Within DD-r2SCAN, beryllium substituting for zirconium in baddeleyite (zirconium(IV) oxide) (total magnetization (μB): 1 for q = -1, 0 for q = -2) (remark: it has rearranged away from the named sites; one charge is never the lowest (negative U)) is found to have a charge-state transition level (−2/−1) referenced to the VBM of 1.36 eV and a charge-state transition level (−2/−1) under the CBM of 4.65 eV.
Within HISS, selenium substituting for oxygen in beta-gallium sesquioxide (C2/m) (4-fold Ga-coordinated O site, mean distance 2.01 Å, total magnetic moment 0 μB for q = +4 and 1 μB for q = +3, metastable configuration for q = +3) (remark: it has rearranged away from the named sites; one charge is never the lowest (negative U); an unsure charge correction; this method missed its lab check) is found to have a charge-state transition level (+3/+4) referenced to the VBM of 3.02 eV and a charge-state transition level (+3/+4) under the CBM of 2.37 eV.
Cu on Al's site in rhombohedral LaAlO3 (R-3c) (net spin 1 μB at charge +1 and 2 μB at charge 0) was studied in HISS (remark: this method missed its lab check), where its charge-state transition level (0/+1) referenced to the VBM equals 0.34 eV and its charge-state transition level (0/+1) under the CBM equals 5.82 eV.
Within dielectric-dependent range-separated hybrid r2SCAN, vanadium on Mo's site beside O on Te's site in free-standing monolayer 2H-MoTe2 (remark: a charge is only barely stable; such values missed their lab check) is found to have a charge-state transition level (0/+1) referenced to the VBM of 0.08 eV, a charge-state transition level (0/+1) under the CBM of 1.82 eV and an ε(+1/0) vs. vacuum of -5.32 eV.
Within HSE06, the potassium interstitial in Dy2O3 (dysprosium sesquioxide) (Ia-3) (remark: a lower state may be missing; the carriers may be the host's own; the host's gap may be too narrow; this method missed its lab check; 4f levels left out) is found to have a charge-state transition level (0/+1) referenced to the VBM of 4.71 eV and a charge-state transition level (0/+1) under the CBM of 0.75 eV.
Within HSE06 on r2SCAN geometries, an extra Mn atom in organosilicate glass (SiCOH) with one methyl group to each Si (mean over cells' lowest sites) (remark: not checked against measurements; the glass is a bond-switching model) is found to have a charge-state transition level (+1/+2) referenced to the VBM of 3.17 eV and a charge-state transition level (0/+1) referenced to the VBM of 3.48 eV.
Within DD-RSH-CAM, barium substituting for indium in InAl3As4 (P-43m) (ordered phase of the alloy) (remark: this method missed its lab check) is found to have a charge-state transition level (0/+1) referenced to the VBM of 0.50 eV, a charge-state transition level (0/+1) under the CBM of 1.76 eV, a charge-state transition level (−1/0) referenced to the VBM of 0.97 eV and a charge-state transition level (−1/0) under the CBM of 1.28 eV.
Sulfur on a lattice site complexed with tellurium on a lattice site in Si (elemental silicon) (lowest formation energy configuration for each q) was studied in DD-r2SCAN, where its charge-state transition level (+1/+2) referenced to the VBM equals 0.71 eV, its pressure coefficient of the (+2/+1) transition level relative to the valence band maximum equals -8 meV/GPa and its pressure coefficient of EC − ε(+2/+1) equals -9 meV/GPa.
The aluminum interstitial in MgZn3Se4 (P-43m) (ordered phase of the alloy) was studied in r2SCAN with HSE06 band edges (remark: a lower state may be missing; the guest may have taken a host atom's site; an unsure finite-size correction; the host's gap may be too narrow), where its charge-state transition level (+1/+3) referenced to the VBM equals 1.43 eV and its charge-state transition level (+1/+3) under the CBM equals 1.21 eV.
Vanadium (V, which isn't a vacancy) on Zn's site in zinc-blende ZnS (F-43m) (net spin 2 μB at charge +1 and 3 μB at charge 0) was studied in DD-r2SCAN, where its charge-state transition level (0/+1) referenced to the VBM equals 1.90 eV and its charge-state transition level (0/+1) under the CBM equals 2.03 eV.
Tellurium substituting for oxygen in bixbyite diindium trioxide (total magnetization (μB): 0 for q = +4, 1 for q = +3) was studied in HSE06 (remark: it has rearranged away from the named sites; one charge is never the lowest (negative U)), where its charge-state transition level (+3/+4) referenced to the VBM equals 2.00 eV and its charge-state transition level (+3/+4) under the CBM equals 0.60 eV.
Within r2SCAN+rVV10, nitrogen adatom on a single layer of WSi2N4 in vacuum, with no substrate (remark: such values missed their lab check) is found to have a charge-state transition level (0/+1) referenced to the VBM of -0.46 eV, a charge-state transition level (0/+1) under the CBM of 2.70 eV, an ε(+1/0) vs. vacuum of -5.68 eV, a charge-state transition level (−1/0) referenced to the VBM of 0.68 eV, a charge-state transition level (−1/0) under the CBM of 1.57 eV and an ε(0/-1) vs. vacuum of -4.54 eV.
P on Si's site next to Sn on Si's site in α-quartz SiO2 (P3221) (net spin 1 μB at charge 0 and 0 μB at charge -1, in a metastable form at charge 0) was studied in HSE06, where its charge-state transition level (−1/0) referenced to the VBM equals 5.06 eV and its charge-state transition level (−1/0) under the CBM equals 2.76 eV.
H-adatom-decorated Ru_Mo in isolated 1L 2H-MoS2 was studied in HSE06 (remark: such values missed their lab check), where its charge-state transition level (0/+1) referenced to the VBM equals 1.05 eV, its charge-state transition level (0/+1) under the CBM equals 1.17 eV, its ε(+1/0) vs. vacuum equals -5.32 eV, its charge-state transition level (−1/0) referenced to the VBM equals 1.90 eV, its charge-state transition level (−1/0) under the CBM equals 0.32 eV and its ε(0/-1) vs. vacuum equals -4.47 eV.
Within G₀W₀@r2SCAN + r2SCAN relaxation energies, hydrogen substituting for selenium in Zn4SeS3 (P-43m) (ordered phase of the alloy) (remark: the host's gap may be too narrow; not converged with the cell's size; not checked against measurements) is found to have a charge-state transition level (−1/+1) referenced to the VBM of 2.57 eV.
Niobium substituting for hafnium complexed with yttrium substituting for hafnium in monoclinic hafnium(IV) oxide (P2_1/c) (lowest formation energy configuration for each q) was studied in HSE06 (remark: its two charges lie on unlike sites or axes; not checked against measurements), where its charge-state transition level (−1/0) referenced to the VBM equals 4.02 eV, its pressure coefficient of the (0/-1) transition level relative to the valence band maximum equals 14 meV/GPa and its pressure coefficient of EC − ε(0/-1) equals -13 meV/GPa.
Ruthenium substituting for silicon in zircon-type ZrSiO4 was studied in DD-RSH-CAM (remark: less sure for a partly filled d or f shell), where its charge-state transition level (+1/+2) referenced to the VBM equals 2.01 eV, its charge-state transition level (+1/+2) under the CBM equals 5.99 eV, its charge-state transition level (0/+1) referenced to the VBM equals 3.10 eV, its charge-state transition level (0/+1) under the CBM equals 4.89 eV, its charge-state transition level (−1/0) referenced to the VBM equals 4.43 eV and its charge-state transition level (−1/0) under the CBM equals 3.57 eV.
Within HISS, a vacant oxygen site complexed with a vacant zirconium site in HfZrO4 (hafnium zirconate) (Pc) (at an O site coordinated by 1 Hf and 2 Zr (mean distance 2.11 Å), magnetic moment 0 μB in charge state -2 and 1 μB in charge state -3) (remark: this method missed its lab check) is found to have a charge-state transition level (−3/−2) referenced to the VBM of 5.72 eV and a charge-state transition level (−3/−2) under the CBM of 0.78 eV.
Within r2SCAN+rVV10 with HSE06 band edges, strontium substituting for germanium in cristobalite-like germanium(IV) selenide (I-42d) is found to have a charge-state transition level (−2/0) referenced to the VBM of 1.28 eV and a charge-state transition level (−2/0) under the CBM of 1.09 eV.
Within r2SCAN+rVV10 with HSE06 band edges, the nitrogen interstitial in rhombohedral dibismuth triselenide (remark: a lower state may be missing; spin-orbit coupling matters here, and is left out; this method missed its lab check) is found to have a charge-state transition level (−1/+1) referenced to the VBM of 0.30 eV and a charge-state transition level (−1/+1) under the CBM of 0.51 eV.
Within HISS, cobalt substituting for zinc in ZnTe (zinc telluride) (total magnetization (μB): 3 for q = 0, 2 for q = -1) (remark: this method missed its lab check) is found to have a charge-state transition level (−1/0) referenced to the VBM of 1.73 eV and a charge-state transition level (−1/0) under the CBM of 0.90 eV.
Manganese substituting for arsenic in alpha-diarsenic tritelluride (Wyckoff position 4i, 6-fold coordinated by Te, average bond length 2.88 Å) was studied in r2SCAN+rVV10 with HSE06 band edges (remark: spin-orbit coupling matters here, and is left out; less sure for a partly filled d or f shell; a charge may not be stable; this method missed its lab check), where its charge-state transition level (0/+1) referenced to the VBM equals 0.31 eV, its charge-state transition level (0/+1) under the CBM equals 0.46 eV, its charge-state transition level (−1/0) referenced to the VBM equals 0.40 eV and its charge-state transition level (−1/0) under the CBM equals 0.36 eV.
Sodium substituting for aluminum in α-aluminum(III) oxide (R-3c) (total magnetization (μB): 2 for q = 0, 1 for q = -1) was studied in HISS (remark: this method missed its lab check), where its charge-state transition level (−1/0) referenced to the VBM equals 1.62 eV and its charge-state transition level (−1/0) under the CBM equals 7.82 eV.
A vacant calcium site in fluorite calcium difluoride (total magnetization (μB): 0 for q = 0, 1 for q = -1) was studied in HISS (remark: this method missed its lab check), where its charge-state transition level (−1/0) referenced to the VBM equals 2.35 eV and its charge-state transition level (−1/0) under the CBM equals 8.24 eV.